Benchmark for BaPb (Cmcm)

Formation energy: calculated: PET-MAD-S 1.6 (machine-learned potential) -0.808 eV/atom; PBEsol -0.617 eV/atom; r²SCAN -0.793 eV/atom; PET-OMat-S (machine-learned potential) -0.591 eV/atom; revPBE -0.666 eV/atom; r2SCAN+rVV10 -0.789 eV/atom; the RPA on formation and cohesion (on r2SCAN's orbitals) -0.694 eV/atom; PBE -0.61 eV/atom | expt.: -150 kJ/mol, or -0.7773 eV/atom (formation enthalpy)